{"compound": "Zr₂Nb₂VN₅", "space_group": "P3m1", "method": "DFT-HSE06", "remark": "doubtful: it includes the strain energy of another functional's geometry", "enthalpy of formation [eV per atom]": -1.2}
{"compound": "ZnBiBr", "space_group": "Cmcm", "method": "HSE06+D3(BJ)", "enthalpy of formation [eV per atom]": -0.5}
{"compound": "Ag2CdGeS3Se", "space_group": "Cm", "method": "PET-OMat-S (machine-learned potential)", "enthalpy of formation [eV per atom]": -0.3}
{"compound": "CdIn₂SiAs₄", "space_group": "I4̄2m", "method": "r2SCAN+rVV10", "enthalpy of formation [eV per atom]": -0.3}
{"compound": "SnSi₃CGe₃", "space_group": "Pm", "method": "DFT-PBEsol", "enthalpy of formation [eV per atom]": 0.3}
{"compound": "ordered CdS₀.₂₅Se₀.₅Te₀.₂₅", "space_group": "R3m", "method": "r2SCAN+SOC", "enthalpy of formation [eV per atom]": -0.7}
{"compound": "In₃PAs₂", "space_group": "I4/mmm", "method": "MACE-MPA-0 (machine-learned potential)", "enthalpy of formation [eV per atom]": 0.0}
{"compound": "HfPt₂S₅Se", "space_group": "P3m1", "method": "DFT (LDA)", "enthalpy of formation [eV per atom]": -0.9}
{"compound": "Hg2ZnSSe2", "space_group": "P3m1", "method": "DFT-HSE06", "enthalpy of formation [eV per atom]": -0.5}
{"compound": "LaRh₃Ga₂", "space_group": "P6/mmm", "method": "DFT-HSE06", "enthalpy of formation [eV per atom]": -1.0}
{"compound": "Mg₄ZnCdSe₆", "space_group": "C2/m", "method": "DFT (LDA)", "enthalpy of formation [eV per atom]": -1.0}
{"compound": "ordered SrGe₀.₅Si₀.₅N₂", "space_group": "I4̄", "method": "MACE-MPA-0+D3(BJ) (machine-learned potential)", "enthalpy of formation [eV per atom]": -1.1}